Computed values

amorphous indium zinc oxide with an atomic In:Zn ratio of 1:2, Zn atom (bonded to 4 O; to 5 O without the defect; 2.43 Å from the defect) at an O vacancy with one H 2.4 Å away (charge -1; as H on metal; the missing O was bonded to 2 In and 2 Zn; the metals nearest to the vacant site are In at 1.8 Å, Zn at 2.2 Å, In at 2.4 Å, Zn at 2.4 Å and Zn at 3.5 Å); HSE06 on r2SCAN geometries (remark: such values missed their lab check; a learned potential made the glass; it may ionize in a larger cell; metals trap two of the electrons, and in HSE06 such forms are almost never as stable as charge +1); quadrupole coupling C_Q of ⁶⁷Zn: -27.2 MHz
amorphous In-Zn oxide (In:Zn = 1:5), Zn atom (bonded to 4 O; 3.19 Å from the defect) at an O vacancy holding one H (charge +1; as H on metal; the missing O was bonded to 1 In and 3 Zn; nearest metals Zn at 2.0 Å, Zn at 2.2 Å, In at 2.6 Å, Zn at 2.7 Å and Zn at 3.2 Å); LAK on r2SCAN geometries (remark: such values missed their lab check; a learned potential made the glass); quadrupole coupling C_Q of ⁶⁷Zn: 34.5 MHz